r²SCAN+rVV10 predicts that Ta7Mo (#123) has a formation energy of -0.05 eV/atom. HSEsol predicts that ZnSc2Se4 (Fd-3m) has a formation energy of -1.64 eV/atom. hybrid DFT (HSE06) predicts that SnSe5 (#12) has a formation energy of -0.04 eV/atom. rev-vdW-DF2 gives NbSe5 (#63) a formation energy of -0.42 eV/atom. DFT (r2SCAN) predicts that ordered Sn0.5Ge0.5O2 (#109) has a formation energy of -1.79 eV/atom. DFT (r2SCAN) predicts that strontium bismuth niobate (#139) has a formation energy of -2.47 eV/atom. DFT (r2SCAN) gives K2MnCr2S6 (#12) a formation energy of -1.17 eV/atom. DFT (r2SCAN) gives CaCu5Ga7 (#44) a formation energy of -0.22 eV/atom. DFT (r2SCAN) predicts that Th3Si2S (#71) has a formation energy of -1.22 eV/atom. In experiments on Sr3Al2O6 (Pa-3), the formation enthalpy is -844.79 kcal/mol (298 K). DFT (r2SCAN) predicts that Sr3Al2O6 (I4/mmm) has a formation energy of -3.18 eV/atom. DFT (r2SCAN) gives Ag7Te2Br3 (#36) a formation energy of -0.26 eV/atom. DFT (r2SCAN) gives MnNi4 (#87) a formation energy of -0.11 eV/atom. r²SCAN+rVV10 gives BaPtAs2 (Cmcm) a formation energy of -0.98 eV/atom. DFT (r2SCAN) predicts that Sc5GeTe5 (#12) has a formation energy of -1.34 eV/atom. DFT (r2SCAN) gives Ca3Au7Sn2Ge2 (#44) a formation energy of -0.55 eV/atom. r²SCAN+rVV10 gives SrNiAs2 (#63) a formation energy of -0.83 eV/atom. DFT (r2SCAN) predicts that Sc5Ni2Bi (#140) has a formation energy of -0.48 eV/atom. DFT (r2SCAN) predicts that Mg3Se2S (#36) has a formation energy of -1.53 eV/atom. rev-vdW-DF2 gives GaSiTe (#166) a formation energy of -0.19 eV/atom. r²SCAN+U predicts that Ba3Fe2O6 (#14) has a formation energy of -2.39 eV/atom. DFT (r2SCAN) gives Sc5Zr3N8 (#166) a formation energy of -2.13 eV/atom. DFT (r2SCAN) predicts that ordered BaGe2.5Si1.5O9 (#174) has a formation energy of -2.47 eV/atom. hybrid DFT (HSE06) gives Ba3ZnO4 (#62) a formation energy of -2.25 eV/atom. r²SCAN+rVV10 predicts that CuIn2PSe2 (I-4m2) has a formation energy of -0.47 eV/atom. DFT (r2SCAN) gives LaAg4Si2 (#65) a formation energy of -0.31 eV/atom. DFT (r2SCAN) predicts that Pd5Au3 (Cmmm) has a formation energy of -0.07 eV/atom. DFT (r2SCAN) gives CaPd4Si3 (P4/mmm) a formation energy of -0.74 eV/atom. DFT (r2SCAN) predicts that Ti3Zn2O (#213) has a formation energy of -1.15 eV/atom. DFT (r2SCAN) predicts that alpha-bismuth niobate has a formation energy of -2.30 eV/atom. r²SCAN+rVV10 predicts that BaZnAsH (#129) has a formation energy of -0.80 eV/atom. DFT (r2SCAN) gives SrCu2Ga (#225) a formation energy of 0.09 eV/atom. DFT (r2SCAN) gives Sc4TaN5 (I4/m) a formation energy of -2.04 eV/atom.